Simulation summary

According to ωB97X-D3(BJ), the gas-phase ligand exchange Sc(Me-amd)3 + BH3 → ScH(Me-amd)2 + BH2N(C(CH3)(NCH3))(CH3) (Me-amd: N,N'-dimethylacetamidinate) has a Sc-N distance (reacting bond in the first reactant) of 2.18 Å, a Sc-N Mayer bond order (reacting bond in the first reactant) of 0.99, a Hirshfeld charge on the Sc in the first reactant of 0.50 e, a B-H distance (reacting bond in the second reactant) of 1.20 Å, a B-H Mayer bond order (reacting bond in the second reactant) of 0.98 and a Hirshfeld charge on the B in the second reactant of 0.18 e.